Task: estimate the SevenNet-0 (machine-learned potential) result for tetragonal CeLuK2F8 (P4/mmm).
Answer: Voigt–Reuss–Hill shear modulus 25.72 GPa, polycrystalline Young's modulus (Hill) 66.27 GPa, c11 109.9 GPa, c12 41.38 GPa, c13 25.23 GPa and c33 77.49 GPa

Task: estimate the r2SCAN+rVV10 result for CaH2O2 (P-3m1).
Answer: calculated minimum vertical band gap 4.915 eV

Q: What does DFT-HSE06 give for orthorhombic Mn3Co3Ni2 (Immm) (+2% biaxial strain parallel to (100))?
A: The calculated E_gap is 0.0 eV.

Q: What does DFT-r2SCAN give for monoclinic SrGaTaO5 (C2/c) (uniaxial [010] strain of +0.75%)?
A: The electron effective mass m* is 0.71 m₀.